DFT results

LDA run on Y6ScGaN8 (#166), neutral lithium in an interstitial position, vs. pure elements, 48 atoms/cell (remark: doubtful: it includes the strain energy of another functional's geometry) finished: defect formation enthalpy ΔHf = 0.74 eV
HSE06 run on Ti2Ta2Zn(100) surface (#69), 3.5 Å thin film finished: computed Eg = 0.00 eV